DFT results

## product complex of the gas-phase protolysis Ru(acac)2(CO)2 + HI → Ru(acac)I(CO)2 + Hacac, singlet; Hacac: acetylacetone (enol), acac: acetylacetonate
ωB97X-D3(BJ) results
separation of the hydrogen and oxygen atoms between which the reaction forms a bond: 1.00 Å
Mayer bond order of the H–O bond formed in the reaction: 0.90